| compound | space group | method | result |
|---|---|---|---|
| hexagonal In2Bi | P63/mmc | r²SCAN+rVV10 | electrons per atom (filled shells, In 5s) 1.5; band centre from the Fermi level (filled shells, In 5s) -4.48 eV; electrons per atom (filled shells, In 5p) 1.6; electrons per atom (filled shells, Bi 6s) 1.7; band centre from the Fermi level (filled shells, Bi 6s) -10.65 eV; electrons per atom (filled shells, Bi 6p) 3.1 |
| monoclinic BaIn3Ge2 | C2/m | DFT (r2SCAN) | electrons per atom (filled shells, Ge 4s) 1.5; band centre from the Fermi level (filled shells, Ge 4s) -7.99 eV; electrons per atom (filled shells, Ge 4p) 3.1; band centre from the Fermi level (filled shells, Ge 4p) -2.49 eV |
| Fe5B2As | I4/mcm | DFT (r2SCAN) | electrons per atom (filled shells, As 4p) 3.9; band centre from the Fermi level (filled shells, As 4p) -5.54 eV |
| tetragonal MgAu7Al2 | I4/mmm | DFT (r2SCAN) | electrons per atom (filled shells, Au 5d) 9.7; band centre from the Fermi level (filled shells, Au 5d) -4.97 eV; electrons per atom (filled shells, Al 3p) 2.5; band centre from the Fermi level (filled shells, Al 3p) -4.21 eV |
| monoclinic CaIn2I8 | C2/m | r²SCAN+rVV10 | electrons per atom (filled shells, In 5s) 1.0; band centre from the valence band top (filled shells, In 5s) -5.80 eV; electrons per atom (filled shells, In 5p) 1.6; electrons per atom (filled shells, I 5p) 5.3; band centre from the valence band top (filled shells, I 5p) -1.40 eV |
| cubic PdCuZnGa | F-43m | DFT (r2SCAN) | electrons per atom (filled shells, Ga 4s) 1.3; band centre from the Fermi level (filled shells, Ga 4s) -7.45 eV; electrons per atom (filled shells, Ga 4p) 2.9; band centre from the Fermi level (filled shells, Ga 4p) -3.88 eV |
| orthorhombic Rb2KGaAs2 | Ibam | r²SCAN+rVV10 | electrons per atom (filled shells, Rb 4p) 6.0; band centre from the valence band top (filled shells, Rb 4p) -12.11 eV; electrons per atom (filled shells, K 3p) 6.0; band centre from the valence band top (filled shells, K 3p) -14.73 eV; electrons per atom (filled shells, Ga 4s) 1.1; band centre from the valence band top (filled shells, Ga 4s) -6.09 eV |
| trigonal Rb4Au6Se3S2 | P31m | r²SCAN+rVV10 | electrons per atom (filled shells, S 3p) 4.8; band centre from the valence band top (filled shells, S 3p) -3.52 eV |
| rhombohedral ordered In0.5Ga0.5O | R-3m | DFT (r2SCAN) | electrons per atom (filled shells, Ga 4p) 0.7; band centre from the Fermi level (filled shells, Ga 4p) -5.56 eV; electrons per atom (filled shells, O 2p) 4.9; band centre from the Fermi level (filled shells, O 2p) -4.62 eV |
| LaGe | Cmcm | DFT (r2SCAN) | electrons per atom (filled shells, La 5d) 2.2; band centre from the Fermi level (filled shells, La 5d) -1.91 eV; electrons per atom (filled shells, La 4f) 0.1; band centre from the Fermi level (filled shells, La 4f) -1.51 eV; electrons per atom (filled shells, Ge 4s) 1.3; band centre from the Fermi level (filled shells, Ge 4s) -8.26 eV |
| triclinic RbVO2(IO3)2 | P-1 | DFT (r2SCAN) | electrons per atom (filled shells, O 2p) 4.9; band centre from the valence band top (filled shells, O 2p) -2.15 eV |
| Na2Y3(TeO3)4Cl3 | C2/c | DFT (r2SCAN) | electrons per atom (filled shells, Y 4d) 1.1; band centre from the valence band top (filled shells, Y 4d) -3.02 eV; electrons per atom (filled shells, Te 5s) 1.3; band centre from the valence band top (filled shells, Te 5s) -8.08 eV; electrons per atom (filled shells, Te 5p) 1.9; band centre from the valence band top (filled shells, Te 5p) -4.02 eV |
| monoclinic La2MnVS6 | P21/c | DFT (r2SCAN) | electrons per atom (filled shells, La 5d) 1.8; electrons per atom (filled shells, La 4f) 0.2; band centre from the Fermi level (filled shells, La 4f) -2.00 eV; electrons per atom (filled shells, Mn 3d) 5.2; band centre from the Fermi level (filled shells, Mn 3d) -3.45 eV; electrons per atom (filled shells, V 3d) 3.6 |
| L21 TbPd2Sn | - | DFT (r2SCAN) | electrons per atom (filled shells, Tb 5d) 2.1; band centre from the Fermi level (filled shells, Tb 5d) -2.91 eV; electrons per atom (filled shells, Pd 4d) 9.3; band centre from the Fermi level (filled shells, Pd 4d) -3.22 eV; electrons per atom (filled shells, Sn 5s) 1.3; band centre from the Fermi level (filled shells, Sn 5s) -7.87 eV |
| monoclinic C11H13BrN2O2 | P21 | r²SCAN+rVV10 | electrons per atom (filled shells, N 2p) 3.7; band centre from the valence band top (filled shells, N 2p) -7.50 eV; electrons per atom (filled shells, Br 4p) 5.7; band centre from the valence band top (filled shells, Br 4p) -1.27 eV |
| ZrTaAs | Pnma | DFT (r2SCAN) | electrons per atom (filled shells, As 4p) 3.6; band centre from the Fermi level (filled shells, As 4p) -4.92 eV |